Computed values

Crystal & Symmetry & System & Functional & Remark & Result & lab value \\
\hline
rhombohedral Ba$_{2}$AuCu & R3m & - & r2SCAN & without LO-TO splitting & highest zone-center phonon 134 cm⁻¹ & - \\
tetragonal SrYCd$_{4}$ & I$\bar{4}$m2 & - & HSE06 & - & volume 29 Å³ per atom & - \\
hcp Ti & - & - & PBEsol & doubtful & resistivity from phonons at 300 K (in the basal plane) 54.37 μΩ cm; resistivity from phonons at 300 K (along c) 51.60 μΩ cm; electron-phonon coupling constant λ 0.671; electrons' mean free path at 300 K 2.465 nm & resistivity 45.4 μΩ cm (hexagonal, single crystal, in the basal plane, 298 K), resistivity 48 μΩ cm (hexagonal, single crystal, along c, 298 K), electron–phonon coupling constant 0.38 (by McMillan's formula, from Tc and Debye temperature, mu* = 0.13) \\
delta′-Ti2N & I41/amd & +2% biaxial strain in the (001) plane & PBEsol+DMFT & - & largest lasting moment of a d shell in the paramagnet 0.110 μB; largest instantaneous moment of a d shell 1.559 μB; mass enhancement of the quasiparticles 1.206 & - \\
orthorhombic Ag$_{2}$SnSSe$_{2}$ & Cmc2$_{1}$ & - & AM05 & - & volume 27 Å³ per atom & - \\
wurtzite InN & - & +3.6% shear strain between [1-100] and [11-20] & PBEsol on HSE06 bands + SOC & - & electron mobility at 300 K (mean over directions) 5577 cm²/(V s) & InN (wurtzite, P63mc): electron mobility 3200 cm²/(V s) (298 K, low doping) \\
tetragonal ordered Ge$_{0.125}$Si$_{0.875}$ & P$\bar{4}$m2 & -4.5% uniaxial strain along [001] & r2SCAN & - & lattice constant a 3.916 Å; lattice constant c 10.43 Å; density 2.795 g/cm³; mean distance to the nearest neighbour 2.348 Å; shortest distance from Ge to its first shell of neighbours 2.374 Å; longest distance from Ge to its first shell of neighbours 2.374 Å & - \\
orthorhombic TiFeO$_{3}$ & Amm2 & - & optB88-vdW & - & density of states within about 0.2 eV of the Fermi level 0.340 states/eV per atom; spin polarisation near the Fermi level -88.26 %; largest spin moment on one atom 3.503 μB & TiFeO3 (R-3): ordered moment 4 μB (for Fe, approximate, neutron diffraction) \\